formula  symmetry  system  functional  nearest-neighbour N–Ge distance, charge state 0 [Å]  off-centre displacement of the N atom at charge 0 [Å]  nearest-neighbour N–Ge distance, charge state -1 [Å]  off-centre displacement of the N atom at charge -1 [Å]
Ge4SeS3  P-1, No. 2  substitutional N impurity at the S site, an ordered alloy, on the 2i site with 3 Ge neighbours at a mean 2.44 Å  r2SCAN+rVV10  1.89  0.44  1.93  0.40